extra O atom at an interstitial site near the amorphous ZrO2/amorphous Al2O3 interface, 0.9 Å from interface 1 in a-Al2O3, coordinated by 2 Al and 1 Zr in the +2 charge state and by 3 Al in the -2 charge state by TASK (remark: one site in one model; the defect moves or rebonds away from this site; the same calculation in HSE06 missed its lab check) → (+2/0) charge transition level above the VBM of amorphous ZrO2 0.52 eV
an O vacancy with added H near the interface of amorphous ZrO2 on amorphous SiO2, 0.3 Å into the amorphous ZrO2 from interface 1 by r2SCAN meta-GGA (remark: one site in one model; the passivant doesn't stay bonded at the defect; includes a wider rearrangement of the stack; the same calculation in HSE06 missed its lab check) → (+3/+1) charge transition level above the VBM of amorphous ZrO2 1.94 eV